Task: estimate the RPBE result for the (100) surface of ZrCuSiAs (P4/nmm) (7.3 Å film).
Answer: DOS near E_F (about ±0.2 eV) 0.504 states/eV per atom

Q: What does DFT (PBEsol) give for the (11-20) surface of Ag2GaSn (P-6m2) (8.1 Å film) (remark: doubtful)?
A: The DOS near E_F (about ±0.2 eV) is 0.414 states/eV per atom.

Task: estimate the WC result for the (010) surface of GaAlSb2 (Cm) (8.2 Å film).
Answer: DOS near E_F (about ±0.2 eV) 0.324 states/eV per atom

Q: What does DFT-LDA give for the (110) surface plane of fluorite-type Al2Cu (Fm-3m) (10.1 Å thick film)?
A: The DOS near E_F (about ±0.2 eV) is 0.337 states/eV per atom.

Task: estimate the PBE+D3(BJ) result for ReSTe (R3m).
Answer: DOS near E_F (about ±0.2 eV) 0.810 states/eV per atom and mean Fermi velocity ⟨v_F⟩ 2.920 10⁵ m/s

Task: estimate the r2SCAN+D3(BJ) result for a two-dimensional (2D) nanosheet of NbS2Se2W (Cm) (3L).
Answer: DOS near E_F (about ±0.2 eV) 0.462 states/eV per atom

Q: What does DFT (PBE) give for the (111) surface of Pd (Fm-3m) (4.5 Å film)?
A: The DOS near E_F (about ±0.2 eV) is 2.340 states/eV per atom.

Q: What does DFT (PBEsol) give for the (110) surface of Fe2CoNiB2 (Fmm2) (7.2 Å film)?
A: The DOS near E_F (about ±0.2 eV) is 0.814 states/eV per atom, the near-E_F spin polarization is -45.45 % and the maximum site-projected spin moment is 2.857 μ_B.

Task: estimate the PBE+D3(BJ) result for 2H-LaBr2 (P63/mmc).
Answer: DOS near E_F (about ±0.2 eV) 1.463 states/eV per atom

Task: estimate the DFT (PBEsol) result for the (100) surface plane of PtSi2Zr (Pmn21) (8.1 Å thick film).
Answer: DOS near E_F (about ±0.2 eV) 0.384 states/eV per atom

Task: estimate the r2SCAN meta-GGA result for the (10-10) surface plane of GaRhTh (P-62m) (18.4 Å thick film).
Answer: DOS near E_F (about ±0.2 eV) 0.643 states/eV per atom

Q: What does WC give for the (11-20) surface plane of Ag (silver) (R-3m) (7.2 Å thick film)?
A: The DOS near E_F (about ±0.2 eV) is 0.245 states/eV per atom.

Task: estimate the DFT (PBE) result for B27 titanium monosilicide.
Answer: DOS near E_F (about ±0.2 eV) 0.296 states/eV per atom

Task: estimate the DFT (PBEsol) result for the (010) surface of TiPdSi2 (P21/m) (3.5 Å film).
Answer: DOS near E_F (about ±0.2 eV) 0.787 states/eV per atom

Task: estimate the r2SCAN meta-GGA result for CoTa2 (I4/mcm).
Answer: DOS near E_F (about ±0.2 eV) 0.851 states/eV per atom

Task: estimate the DFT (PBEsol) result for the (10-11) surface plane of Fe2O3 (ferric oxide) (R-3c) (5.8 Å thick film) (remark: doubtful: the average over energy may be far from the value at the Fermi level itself, and can even change the other way).
Answer: DOS near E_F (about ±0.2 eV) 0.769 states/eV per atom

Task: estimate the LDA (VWN) result for the (0001) surface plane of Cu3Sn (P63/mmc) (4.3 Å thick film).
Answer: DOS near E_F (about ±0.2 eV) 0.487 states/eV per atom

Task: estimate the optB88-vdW result for a two-dimensional (2D) nanosheet of SeTaTe (R3m) (4L).
Answer: DOS near E_F (about ±0.2 eV) 0.871 states/eV per atom

Q: What does DFT (PBEsol) give for the (10-10) surface plane of Be2GaTi3 (P-3m1) (7.3 Å thick film)?
A: The DOS near E_F (about ±0.2 eV) is 1.224 states/eV per atom.

Task: estimate the r2SCAN+D3(BJ)-ATM result for the (100) surface of NbSiAs (P4/nmm) (5.2 Å film).
Answer: DOS near E_F (about ±0.2 eV) 0.682 states/eV per atom

Q: What does DFT (PBEsol) give for the (010) surface plane of orthorhombic palladium disulfide (Pbca) (11.2 Å thick film) (remark: doubtful)?
A: The DOS near E_F (about ±0.2 eV) is 0.194 states/eV per atom.

Task: estimate the r2SCAN+rVV10 result for Se4SnTa (P2/m).
Answer: DOS near E_F (about ±0.2 eV) 0.390 states/eV per atom

Task: estimate the DFT-LDA result for the (100) surface plane of Au (gold) (I4/mmm) (5.1 Å thick film).
Answer: DOS near E_F (about ±0.2 eV) 0.298 states/eV per atom

Q: What does DFT (PBEsol) give for ThGe2 (thorium digermanide) (Cmcm)?
A: The DOS near E_F (about ±0.2 eV) is 0.342 states/eV per atom.